When Ti5Te8 in C2/m is calculated with LAK, the density of states within about 0.4 eV of the Fermi level is 0.735 states/eV per atom.
When In3AsSb2 in P-3m1 (P3m1 order with 17% unlike pairs) is calculated with r2SCAN meta-GGA (remark: doubtful: a label or description may not fit the structure that was computed), the density of states within about 0.4 eV of the Fermi level is 0.497 states/eV per atom and the energy relative to the P-3m1 order with 33% unlike pairs is -1.047 meV/atom.
We ran HLE17 on InGa6As5Bi2 in Imm2, orthorhombic and found that its density of states within about 0.4 eV of the Fermi level is 0.070 states/eV per atom.
When CoAg2Sb8 in P-1 (on the lattice of CoNi2Sb8) is calculated with DFT (PBEsol), the density of states within about 0.4 eV of the Fermi level is 0.441 states/eV per atom.
We ran HSE06 hybrid DFT on Ga2Mn5Ge in I-4m2, tetragonal (+2% biaxial (001) strain at constant perpendicular cell length) (remark: not the ground state) and found that its density of states within about 0.4 eV of the Fermi level is 0.399 states/eV per atom and its largest spin moment on one atom is 4.499 μB.
When Ir6Nb4Ta3 in R-3m, rhombohedral (at the lattice parameters of Ta3Nb4Co6) is calculated with r2SCAN meta-GGA, the density of states within about 0.4 eV of the Fermi level is 0.674 states/eV per atom.
When PtMnTe in R3m, rhombohedral is calculated with r2SCAN meta-GGA, the density of states within about 0.4 eV of the Fermi level is 0.176 states/eV per atom and the largest spin moment on one atom is 4.293 μB.
When W3TiS7Te in P3m1, trigonal is calculated with r2SCAN meta-GGA, the density of states within about 0.4 eV of the Fermi level is 0.166 states/eV per atom.
When PdPt2Se6 in P-31m, trigonal (ordering with P-31m symmetry, 33% of pairs unlike) is calculated with r2SCAN+D3(BJ), the density of states within about 0.4 eV of the Fermi level is 0.289 states/eV per atom and the energy relative to the P-31m order with 67% unlike pairs is 3.611 meV/atom.
When Pd3Ge in Pmmn, orthorhombic is calculated with vdW-DF, the density of states within about 0.4 eV of the Fermi level is 0.457 states/eV per atom.
When Cu7Co5 in Cmmm, orthorhombic is calculated with HSE06 hybrid DFT, the density of states within about 0.4 eV of the Fermi level is 0.261 states/eV per atom, the spin polarisation near the Fermi level is -18.85 % and the largest spin moment on one atom is 2.195 μB.
When Al4Co4TaTi3 in Pmm2, orthorhombic ((001) plane strained biaxially by +0.5%) is calculated with DFT (PBEsol), the density of states within about 0.4 eV of the Fermi level is 1.019 states/eV per atom, the energy relative to the unstrained cell is 0.459 meV/atom and the mean in-plane stress, positive in tension is 0.946 GPa.
When VSb3Te8 in R-3m, rhombohedral is calculated with DFT-LDA, the density of states within about 0.4 eV of the Fermi level is 0.670 states/eV per atom, the spin polarisation near the Fermi level is 10.53 % and the largest spin moment on one atom is 1.245 μB.
When Al4Zr2C5 in R-3m (+1.5% biaxial strain in the (10-10) plane) is calculated with DFT (PBEsol), the density of states within about 0.4 eV of the Fermi level is 0.174 states/eV per atom, the energy relative to the unstrained cell is 6.459 meV/atom and the mean in-plane stress, positive in tension is 5.769 GPa.
When Pd3Pt9Al4 in Amm2 is calculated with rSCAN, the density of states within about 0.4 eV of the Fermi level is 0.548 states/eV per atom.
When Nb4Ta3C2N5 in R3m, rhombohedral (at 12 GPa) is calculated with DFT-LDA, the density of states within about 0.4 eV of the Fermi level is 0.375 states/eV per atom.
When AlBaAsPO8 in P3m1, trigonal (under +1.8% shear between [1-100] and [0001]) is calculated with r2SCAN meta-GGA, the density of states within about 0.4 eV of the Fermi level is 0.527 states/eV per atom, the energy relative to the unstrained cell is 0.442 meV/atom and the shear stress is 0.575 GPa.
When In6Rh4Nb3Sc3 in Amm2, orthorhombic is calculated with revTPSS, the density of states within about 0.4 eV of the Fermi level is 0.604 states/eV per atom.
When BiPd4Hf4Sb3 in Fmm2, orthorhombic is calculated with HSE06+D3(BJ), the density of states within about 0.4 eV of the Fermi level is 0.524 states/eV per atom.
When SrRh6Sn3As in P-6m2 (+2.25% shear strain between [11-20] and [1-100]) is calculated with r2SCAN meta-GGA, the density of states within about 0.4 eV of the Fermi level is 0.425 states/eV per atom, the energy relative to the unstrained cell is 1.712 meV/atom and the shear stress is 1.381 GPa.
When RuTiZrPb3O9 in Amm2, orthorhombic ((100) plane strained biaxially by +1.2%) is calculated with r2SCAN+rVV10, the density of states within about 0.4 eV of the Fermi level is 0.122 states/eV per atom, the spin polarisation near the Fermi level is -90.62 %, the largest spin moment on one atom is 1.216 μB, the energy relative to the unstrained cell is 2.937 meV/atom and the mean in-plane stress, positive in tension is 2.887 GPa.
When Pt4Y3As4 in Immm, orthorhombic is calculated with HSE06 hybrid DFT, the density of states within about 0.4 eV of the Fermi level is 0.261 states/eV per atom.
When Ni12Pd3Mn in P4/mmm, tetragonal is calculated with r2SCAN meta-GGA, the density of states within about 0.4 eV of the Fermi level is 1.001 states/eV per atom, the spin polarisation near the Fermi level is -69.22 % and the largest spin moment on one atom is 3.664 μB.
When Nb5Ba2O9 in P4/mmm, tetragonal (+3% biaxial (001) strain at constant perpendicular cell length) is calculated with DFT (PBEsol), the density of states within about 0.4 eV of the Fermi level is 0.219 states/eV per atom, the energy relative to the unstrained cell is 34.34 meV/atom and the mean in-plane stress, positive in tension is 12.90 GPa.
We ran DFT-LDA on Sn2Mg4STe5 in P3m1, trigonal and found that its density of states within about 0.4 eV of the Fermi level is 0.056 states/eV per atom.
When RhPtCa2Si2 in P21/m, monoclinic ((001) plane strained biaxially by -0.75%) is calculated with rSCAN, the density of states within about 0.4 eV of the Fermi level is 0.523 states/eV per atom.
When GaAuF5 in P4/n, tetragonal is calculated with r2SCAN+D3(BJ) (remark: doubtful: differences from other cells or methods may come from unequal k-meshes, smearings or other settings), the density of states within about 0.4 eV of the Fermi level is 0.138 states/eV per atom.
When α-CrSr2O4 (120° spin spiral) is calculated with DFT (PBEsol), the density of states within about 0.4 eV of the Fermi level is 0.441 states/eV per atom, the largest spin moment on one atom is 1.375 μB and the energy relative to the parallel start is 18.90 meV per Cr atom.
We ran rev-vdW-DF2 on Mo2WZrS8 in P-6m2, hexagonal and found that its density of states within about 0.4 eV of the Fermi level is 0.145 states/eV per atom.
We ran DFT-LDA on In6O in R-3m, rhombohedral and found that its density of states within about 0.4 eV of the Fermi level is 0.375 states/eV per atom.
When VGaNi3Se8 in R3m, rhombohedral is calculated with r2SCAN meta-GGA, the density of states within about 0.4 eV of the Fermi level is 0.524 states/eV per atom.
We ran r2SCAN meta-GGA on NiIn5 in I4/mcm (-1.5% biaxial strain in the (001) plane) and found that its density of states within about 0.4 eV of the Fermi level is 0.339 states/eV per atom, its energy relative to the unstrained cell is 1.715 meV/atom and its mean in-plane stress, positive in tension is -0.819 GPa.